Computed values

When Hf on W's site in amorphous W4N (mean over sites) is calculated with r2SCAN (remark: not checked against measurements; a learned potential made the glass; some hops don't start from their lowest state; sites were chosen for an easy hop of the host's atom), the migration energy for exchange with a neighbouring W vacancy is 0.20 eV. When Y substituting for W in amorphous Ta40W35Si25 (averaged over sites) is calculated with r2SCAN (remark: not checked against measurements; a learned potential made the glass; some hops end in hardly any well; only 1 site gave a value; sites were chosen for an easy hop of the host's atom), the migration energy for exchange with a neighbouring W vacancy is 1.57 eV.